DFT results

Formula; Space group; System; Functional; Remark; Result
KLiCd3O4; No. 8; -; DFT (PBEsol); -; bulk modulus B 73 GPa
MnGa2O4; No. 82; neutral O vacancy defect (v_O), calculated in a cell of 35 atoms; r2SCAN meta-GGA; -; "mean outward displacement of first-shell atoms from the defect site -0.144 angstrom; maximum displacement of a host atom from its unrelaxed position 0.348 angstrom"
Ca2Au2Mg3ZnGa2; No. 5; -; WC; -; electronic density of states near the Fermi level (within about 0.4 eV) 0.411 states/eV per atom
Ta8Ni; I4/mmm; (110) surface, 6.7 Å film; optB88-vdW; doubtful: it includes the strain energy of another functional's geometry; specific surface energy 2.84 J/m2
(110) rutile MgF2 surface; -; 9.8 Å thick layer; HISS; doubtful: it includes the strain energy of another functional's geometry; specific surface energy 0.70 J/m2
PdNiCu; No. 107; -; EAM (force field); -; volume per atom 12.7 Å³ per atom
orthorhombic GdAlO3; -; Ge on the Al site (Ge_Al), substituted fraction x = 1/8; DFT (PBEsol); -; "total magnetization of the cell 55 Bohr magnetons; max. atomic spin moment ms 6.764 Bohr magnetons"
Ti2Sn; No. 194; Lu on the Sn site (Lu_Sn), substituted fraction x = 1/12; BEEF-vdW; doubtful: it includes the strain energy of another functional's geometry; substitution energy E_sub 2.11 eV
Ti6Co7Al16; Fm-3m; -; LDA (VWN); -; electronic density of states near the Fermi level (within about 0.4 eV) 0.755 states/eV per atom
(110) Pd4Cu surface; No. 139; 5.8 Å thick layer; DFT (PBEsol); -; work function 5.16 eV
Y2Rh3Si; No. 166; neutral Y-on-Rh antisite defect (Y_Rh), calculated in a cell of 24 atoms; r2SCAN+rVV10; -; electronic density of states near the Fermi level (within about 0.4 eV) 0.503 states/eV per atom
RuPtP; No. 216; -; r2SCAN+SOC; -; theoretical Eg 0.00 eV
(100) CoNi2Cu surface; No. 139; 5.2 Å thick layer; WC; -; "electronic density of states near the Fermi level (within about 0.2 eV) 1.317 states/eV per atom; spin polarisation near the Fermi level -75.93 %; max. atomic spin moment ms 1.930 Bohr magnetons"
YPd5Al; No. 123; Ag on the Pd site (Ag_Pd) (12-fold site), substituted fraction x = 1/20; optPBE-vdW; doubtful: it includes the strain energy of another functional's geometry; substitution energy E_sub 0.48 eV
LaIrAl6; No. 123; Ba on the La site (Ba_La), substituted fraction x = 1/4; mBEEF; -; electronic density of states near the Fermi level (within about 0.4 eV) 0.310 states/eV per atom
InAl3B2As6; No. 1; Si on the B site (Si_B) (site 1 of 2), substituted fraction x = 1/4; MS1; doubtful: it includes the strain energy of another functional's geometry; substitution energy E_sub -0.63 eV